First-principles data

Compound & Space group & Functional & Result \\
\hline
C18H10Cl2O2 & P-1, #2 & r2SCAN+rVV10 & effective electron mass along a direction 6° from [010] 2.5 m₀; conduction-band effective mass 7° off the bc-plane normal 14 m₀; electron effective mass at 7° from c* 46 m₀ \\
Ru3MgSc4 & P4/mmm, #123 & DFT-r2SCAN & wavelength of the dip in reflectivity 450 nm; reflectivity at the dip 41 % \\
Ag5Pd6Nb & Cmmm, #65 & DFT-r2SCAN & computed VBM–CBM gap 0.00 eV \\
ZrPdBaS3 & P21/m, #11 & DFT-r2SCAN & elastic constant C46 -1.2 GPa \\